We ran r2SCAN on MgScHf in P3m1, no. 156 and found that its volume is 23.2 A^3/atom.